Calculations on PtCo2 (100) (space group C2/m, No. 12) (11.6 Å thick film) with HSE06 hybrid DFT yield a calculated band gap of 0.00 eV.
Calculations on Ni4YP2 (001) (space group P4_2/mnm, No. 136) (3.6 Å thick film) with r2SCAN meta-GGA yield a N(E) within ~0.2 eV of EF of 0.854 states/eV per atom.
Calculations on Co on the Ni site (Co_Ni) (next to 3 Ge and 3 Si) in ordered PtNiGe1.25Si0.75 (space group Cm, No. 8) (sublattice concentration 1/8) with r2SCAN meta-GGA yield a length of lattice vector a of 10.85 Å, a lattice constant b of 7.098 Å, a unit-cell edge length c of 5.981 Å, a mean distance between the dopant and its 6 nearest neighbours of 2.359 Å and a change in cell volume per atom of -0.396 %.
With PET-OMAD-S (machine-learned potential), we obtain for CuBSSe (space group Cc, No. 9) (remark: without LO-TO splitting) a maximum zone-center phonon frequency (no LO-TO splitting) of 629 cm-1.
Calculations on BiPd2 (010) (space group Cmc2_1, No. 36) (18.2 Å thick film) with r2SCAN meta-GGA yield a mean NN distance of 2.759 Å, a height difference between the highest and lowest nuclei in the film of 16.35 Å and a minimum nearest-neighbour distance of 2.714 Å.
Calculations on the (100) surface of ScGeTe (space group P4/nmm) (9.6 Å film) with r2SCAN meta-GGA yield a work function φ of 4.57 eV.
With r2SCAN meta-GGA, we obtain for ordered Cs0.5Rb0.5CO (space group Cmcm, No. 63) an atomic volume of 20.1 Å³/atom.
With GGA-PBEsol, we obtain for a neutral Ni-on-La antisite in La2Ni4AgSi3 (space group P-4m2) (30-atom cell) a N(E) within ~0.4 eV of EF of 0.606 states/eV per atom.
Calculations on CuAu3 (110) (space group Pmmm, No. 47) (8.1 Å thick film) with MS-PBEl yield a work function φ of 4.93 eV.
With DFT-LDA, we obtain for Si2SSe3 (space group Cm) (remark: doubtful: it includes the strain energy of another functional's geometry) a ΔHf of -0.44 eV/atom.
With r2SCAN+D3(BJ), we obtain for VHfS2Te2 (space group P2/m, No. 10) a length of lattice vector a of 6.276 Å, a lattice constant b of 3.569 Å and a unit-cell edge length c of 6.480 Å.
With r2SCAN meta-GGA, we obtain for the (100) surface of AlTiTaO6 (space group P42nm) (4.6 Å film) a surface energy σ of 1.17 J m-2.